DFT results

1. RuCoCu2Al5 (space group Imm2), (010) surface, 18.5 Å film: GGA-PBEsol average nearest-neighbor distance 2.436 Å, distance between the top and bottom atomic planes of the slab 16.89 Å, shortest interatomic distance 2.373 Å
2. Cs2NaTiBr6 (space group Fm-3m), (110) surface, 15.4 Å film: r²SCAN average nearest-neighbor distance 2.848 Å, distance between the top and bottom atomic planes of the slab 15.24 Å, shortest interatomic distance 2.492 Å
3. UFeSi (space group Pnma), (010) surface, 7.7 Å film: r²SCAN average nearest-neighbor distance 2.207 Å, distance between the top and bottom atomic planes of the slab 6.498 Å, shortest interatomic distance 2.146 Å
4. TiMoN2(10-10) surface (space group P-3m1, No. 164), 4.9 Å film: r²SCAN average nearest-neighbor distance 2.037 Å, distance between the top and bottom atomic planes of the slab 3.696 Å, shortest interatomic distance 1.949 Å
5. NiVO4(110) surface (space group C2/c, No. 15), 9.0 Å film: r²SCAN average nearest-neighbor distance 1.721 Å, distance between the top and bottom atomic planes of the slab 6.774 Å, shortest interatomic distance 1.645 Å
6. strontium zinc oxide(100) surface (space group Pnma, No. 62), 5.8 Å film: HSE average nearest-neighbor distance 2.002 Å, distance between the top and bottom atomic planes of the slab 6.352 Å, shortest interatomic distance 1.796 Å
7. WAs2 (space group C2/m), (010) surface, 6.6 Å film: r²SCAN average nearest-neighbor distance 2.542 Å, distance between the top and bottom atomic planes of the slab 5.231 Å, shortest interatomic distance 2.461 Å
8. Nb7S12 (space group C2/m), sheet, 1 layer: r2SCAN+D3(BJ) average nearest-neighbor distance 2.463 Å, z_max − z_min of the atomic positions 9.321 Å, unit-cell parameter a 5.753 Å
9. Cr4AlTe8(001) surface (space group F-43m, No. 216), 11.1 Å film: r²SCAN average nearest-neighbor distance 2.655 Å, distance between the top and bottom atomic planes of the slab 8.830 Å, shortest interatomic distance 2.599 Å
10. MgAu2ZnAl(11-20) surface (space group P3m1, No. 156), 8.9 Å film: r²SCAN average nearest-neighbor distance 2.563 Å, distance between the top and bottom atomic planes of the slab 6.914 Å, shortest interatomic distance 2.502 Å
11. Hf3MoRu2, film with its surfaces parallel to the (110) planes, about 11 Å thick, with Fe for the outermost Ru: GGA-PBEsol average nearest-neighbor distance 2.703 Å, z_max − z_min of the atomic positions 9.043 Å, distance from a substituted site to the nearest host atom in the film 2.597 Å
12. KNaPdSe2 (space group Cmc21), (110) surface, 10.7 Å film: GGA-PBEsol average nearest-neighbor distance 2.677 Å, distance between the top and bottom atomic planes of the slab 9.777 Å, shortest interatomic distance 2.356 Å